Calculated properties

HfTaNb2N4 (space group P4mm, no. 99) by PBEsol+DMFT -> largest lasting moment of a d shell in the paramagnet 0.093 μB, largest instantaneous moment of a d shell 1.594 μB
Zr2S3Se (space group P-3m1, no. 164) by DFT-r2SCAN -> mean electron mass 0.52 m_e
MgZn4S5 (space group R3m, no. 160) by DFT-HSE06 -> volume 20 Å³/atom
Sr2RuAlO6 (space group Fm-3m, no. 225) by DFT-r2SCAN (remark: not the ground state; without LO-TO splitting) -> top optical phonon 821 cm-1
Sc2Te (space group I4/mmm), +3% biaxial strain in the (001) plane, other dimensions held by DFT-PBEsol (remark: without LO-TO splitting) -> top optical phonon 268 cm-1
HfTiNbGe (space group P4mm, no. 99) by DFT-HSE06 (remark: without LO-TO splitting) -> top optical phonon 262 cm-1
HfTiRuZn (space group I4/mmm) by DFT-HSE06 (remark: without LO-TO splitting) -> top optical phonon 257 cm-1
PoGa2S4 (space group I4/m, no. 87) by DFT-PBEsol -> energy of formation -0.5 eV/atom
MgCdPb2P4 (space group I-4, no. 82) by PET-MAD-S 1.6 (machine-learned potential) -> shear modulus (Hill average) 22.69 GPa, Young's modulus (Hill average) 59.98 GPa, elastic constant C11 73.72 GPa, elastic constant C12 47.38 GPa, elastic constant C13 46.87 GPa, elastic constant C33 74.63 GPa
TaNbV (space group Imma, no. 74) by DFT-PBEsol -> energy of formation 0.0 eV/atom
ZrTaIr2 (space group Pm, no. 6) by SG4 -> energy of formation -0.7 eV/atom
LaNi3Zn2 (space group Cmmm, no. 65) by MACE-MPA-0 (machine-learned potential) -> energy of formation -0.4 eV/atom
Zr3Ti3Al2Si (space group P-62m, no. 189), at the lattice parameters of Zr3Ti3Sn2Si by DFT-r2SCAN -> phonon-limited resistivity at 300 K 106 μΩ cm
Cd2ZnS3 (space group Cmc2_1, no. 36) by DFT-r2SCAN (remark: without LO-TO splitting) -> top optical phonon 320 cm-1
Ge2Sn3 (space group R3m, no. 160), under biaxial strain of +3% in the (0001) plane by DFT (LDA) -> volume 30 Å³/atom
indium (space group Cmcm, no. 63) by DFT-PBEsol -> lowest optical phonon at the zone centre (negative if imaginary) 21.58 cm⁻¹
NiCu2 (space group P-3m1), +0.75% uniaxial strain along [11-20] by DFT-HSE06 (remark: without LO-TO splitting) -> top optical phonon 248 cm-1
HfZrCS (space group P-6m2) by DFT-r2SCAN -> resistivity from phonons at 300 K (in the basal plane) 12.72 μΩ cm, resistivity from phonons at 300 K (along c) 30.32 μΩ cm, electron-phonon coupling constant λ 0.158, electrons' mean free path at 300 K 20.19 nm
Au2AgAl (space group P4/mmm), on the lattice of Au2AgZn by AM05 -> density of states within about 0.2 eV of the Fermi level 0.245 states/eV per atom, mean Fermi velocity 10.56 10⁵ m/s
CoCd2O3 (space group Cc) by DFT-PBEsol (remark: not the ground state) -> volume 14 Å³/atom
La3YSc4S12 (space group Pm, no. 6) by DFT-PBEsol -> hole mass (harmonic mean over directions) 0.447 m_e, shear modulus (Hill average) 36.67 GPa, Young's modulus (Hill average) 95.35 GPa, Poisson's ratio (Hill average) 0.300, longitudinal speed of sound in a polycrystal 5.588 km/s
Ba2CuAgCd2S5 (space group Cm, no. 8), biaxially strained by +2.25% in the (001) plane, cell otherwise fixed by MACE-MPA-0+D3(BJ) (machine-learned potential) -> energy relative to the unstrained cell 8.198 meV/atom, mean in-plane stress, positive in tension 2.358 GPa
D022 titanium trialuminide by DFT (LDA) -> density of states within about 0.2 eV of the Fermi level 0.428 states/eV per atom, mean Fermi velocity 4.650 10⁵ m/s
Zn3Cd3Se2Te4 (space group P3m1, no. 156) by DFT-PBEsol -> elastic constant C44 14.14 GPa, Poisson's ratio (Hill average) 0.341, longitudinal speed of sound in a polycrystal 3.458 km/s, transverse speed of sound in a polycrystal 1.698 km/s, elastic Debye temperature 184.7 K